Calculated properties

When V2HfWO8 (Cmmm, no. 65) (no spin) is calculated with DFT-LDA, the unit cell dimension a is 6.564 angstrom, the lattice constant b is 6.598 angstrom, the length of lattice vector c is 5.810 angstrom, the density is 7.815 g/cm^3 and the mean distance to the closest neighbouring atom is 1.934 angstrom.
When Al3Ga2InP6 (Cm, no. 8) (-0.8% uniaxial strain along [001]) is calculated with DFT (PBEsol), the unit cell dimension a is 12.96 angstrom, the lattice constant b is 3.916 angstrom, the length of lattice vector c is 10.97 angstrom, the density is 3.428 g/cm^3, the mean distance to the closest neighbouring atom is 2.368 angstrom and the shortest bond length from P to its first coordination sphere is 2.340 angstrom.
We ran DFT (PBE) on Os2ZrMgC4 (P4mm, no. 99) (+1% biaxial strain in the (110) plane) and found that its unit cell dimension a is 3.669 angstrom, its length of lattice vector c is 7.369 angstrom, its density is 9.108 g/cm^3, its mean distance to the closest neighbouring atom is 1.783 angstrom, its shortest bond length from Mg to its first coordination sphere is 2.144 angstrom and its maximum distance from Mg to its first-shell neighbors is 2.144 angstrom.
When ordered PdTe0.5Se1.5 (P2_1, no. 4) (-0.5% uniaxial strain along [001]) is calculated with DFT (PBEsol), the unit cell dimension a is 6.268 angstrom, the lattice constant b is 6.262 angstrom, the length of lattice vector c is 6.234 angstrom, the density is 7.837 g/cm^3, the mean distance to the closest neighbouring atom is 2.566 angstrom and the shortest bond length from Se to its first coordination sphere is 2.539 angstrom.
We ran DFT (PBE) on hexagonal Gd2O3 (P-3m1) and found that its unit cell dimension a is 3.744 angstrom, its length of lattice vector c is 5.961 angstrom, its density is 8.321 g/cm^3, its mean distance to the closest neighbouring atom is 2.326 angstrom, its shortest bond length from Gd to its first coordination sphere is 2.252 angstrom and its maximum distance from Gd to its first-shell neighbors is 2.621 angstrom. As measured, Gd2O3 (cubic D5_3, Ia-3) has a density of 7.407 g/cm³.
We ran DFT (PBE) on ordered Hf0.5Zr0.5N (P4/mmm, no. 123) (-1.5% uniaxial strain along [110]) and found that its unit cell dimension a is 3.210 angstrom, its length of lattice vector c is 4.577 angstrom, its density is 10.49 g/cm^3, its mean distance to the closest neighbouring atom is 2.250 angstrom, its shortest bond length from N to its first coordination sphere is 2.250 angstrom and its maximum distance from N to its first-shell neighbors is 2.290 angstrom.
When In2CO (R-3m, no. 166) (-2.4% uniaxial strain along [0001]) is calculated with DFT (PBE), the unit cell dimension a is 3.446 angstrom, the length of lattice vector c is 16.13 angstrom, the density is 7.735 g/cm^3, the mean distance to the closest neighbouring atom is 2.374 angstrom, the shortest bond length from O to its first coordination sphere is 2.462 angstrom and the maximum distance from O to its first-shell neighbors is 2.462 angstrom.
When CaCdAsI (Pmm2) (at 1 GPa) is calculated with DFT (PBE), the unit cell dimension a is 4.627 angstrom, the lattice constant b is 4.905 angstrom, the length of lattice vector c is 6.693 angstrom, the density is 3.873 g/cm^3 and the mean distance to the closest neighbouring atom is 2.759 angstrom.